Compound; Symmetry; Functional; Result
GaPtFe2; F-43m; DFT-r2SCAN; "shear modulus 57.9 GPa; Young's modulus 157 GPa; Poisson ratio 0.36; density 11.8 g/cm³; hydrostatic bulk modulus 184 GPa; universal anisotropy index 4.1"
K2CaI2Cl2; I4/mmm; DFT-HSE06; theoretical band gap 5.10 eV
Sm10Au3As8O10; I4/m; DFT-r2SCAN; elastic constant (C16) -8.6 GPa
Ba3Fe2HfO9; P-3m1; r2SCAN+U; states at the Fermi level 0.093 per eV per atom
Al2AgPd2Sc; P-3m1; DFT-r2SCAN; "interband ε2 (0.5 eV) 80; interband ε2 (0.75 eV) 47; interband ε2 (1 eV) 23; interband ε2 (1.25 eV) 16; interband ε2 (1.5 eV) 13; interband ε2 (2 eV) 9.9"
V2La2N3; C2/m; DFT-r2SCAN; "nearest neighbours (V–N) 1.99 Å; nearest neighbours (La–N) 2.45 Å"
Ba2Au3ZnGe4; P-4m2; DFT-r2SCAN; volume 22.5 Å³/atom
TiIrGe; P-62c; DFT-r2SCAN; "interband ε2 (3 eV) 24; interband ε2 (5 eV) 13"